Computed values

diamond cubic Si (Fd-3m), C at a substitutional site, defect with full tetrahedral symmetry, q = 0
functional: r2SCAN meta-GGA
average C–Si bond length (4 bonds of the defect C, 64-site supercell, single k-point): 2.029 Å
total spin magnetic moment: 0 Bohr magnetons